First-principles data

clean (110) facet of Mo, reaction MoF6 → MoF4* + F* + F* at a full inhibitor layer of acetylacetone (enol) (bound by Hacac → C5H7O2* + ½ H2; 3.3 per nm²), in-plane cell area 1.54 nm², pressure of the gas 10 Pa; transition-state theory on rev-vdW-DF2//r2SCAN+rVV10 (remark: not checked against measurements; each molecule is taken to wait as the bound ion; the adsorbed precursor is ionized, so this holds only at about one per cell; the inhibitors move aside, over an unknown barrier; the product can fall back, so it assumes a further step that takes 1 s; with estimated vibrations); log10 of the net rate per site in s⁻¹ at 250 °C, for this reaction in the absence of competing ones -7.7; log10 of the net rate per site in s⁻¹ at 400 °C, for this reaction in the absence of competing ones -8.0; log10 of the net rate per site in s⁻¹ at 550 °C, for this reaction in the absence of competing ones -8.8
W(110), with half a layer of O in threefold hollows (2×1), reaction [C4H9S]* + Ru(EtCp)2 → EtCp* + [C4H9S]Ru(EtCp) (Ru(EtCp)2 = bis(ethylcyclopentadienyl)ruthenium) at a full inhibitor layer of butanethiol (bound by BuSH → C4H9S* + ½ H2; 5.3 per nm²), less one molecule per cell,, 1.70 nm² cell, gas at 10 Pa; transition-state theory on r2SCAN+rVV10 (remark: not checked against measurements; a lower path may exist; from a constrained structure, not a true saddle; the final products' energy is unknown; the reference layer relaxed to a lower form; with estimated vibrations); log10 of the net rate per site in s⁻¹ at 150 °C, for this reaction in the absence of competing ones -48.1; log10 of the net rate per site in s⁻¹ at 250 °C, for this reaction in the absence of competing ones -39.1; log10 of the net rate per site in s⁻¹ at 350 °C, for this reaction in the absence of competing ones -32.9
wurtzite CoO(0001) with 5.7 bridging OH per nm² (a model of cobalt's native oxide), reaction Ru(tmm)(CO)3 → Ru(tmm)(CO)2* + CO (Ru(tmm)(CO)3 = tricarbonyl(trimethylenemethane)ruthenium) at a full inhibitor layer of butanethiol (bound by BuSH + OH* → C4H9S* + H2O; 5.7 per nm²), 1.40 nm² cell, gas at 10 Pa; transition-state theory on HSE06-D3(BJ)//r2SCAN+rVV10 (remark: not checked against measurements; a structure isn't fully relaxed; from a constrained structure, not a true saddle; the final products' energy is unknown; with estimated vibrations); log10 of the net rate per site in s⁻¹ at 150 °C, for this reaction in the absence of competing ones -103.6; log10 of the net rate per site in s⁻¹ at 250 °C, for this reaction in the absence of competing ones -83.9; log10 of the net rate per site in s⁻¹ at 350 °C, for this reaction in the absence of competing ones -70.5
amorphous HfO₂ with 6.7 OH/nm², reaction [C2H5S2]* + HfCl4 → Cl* + [C2H5S2]HfCl3 at a full inhibitor layer of 1,2-ethanedithiol (bound by ethanedithiol + OH* → C2H5S2* + H2O; 3.3 per nm²), in-plane cell area 1.19 nm², pressure of the gas 10 Pa; transition-state theory on HSE06-D3(BJ)//r2SCAN+rVV10 (remark: not checked against measurements; an unconfirmed saddle; one patch of a glass that a learned potential made; the separated products may be too high; with estimated vibrations); log10 of the net rate per site in s⁻¹ at 150 °C, for this reaction in the absence of competing ones 3.2; log10 of the net rate per site in s⁻¹ at 250 °C, for this reaction in the absence of competing ones 4.0; log10 of the net rate per site in s⁻¹ at 350 °C, for this reaction in the absence of competing ones 3.9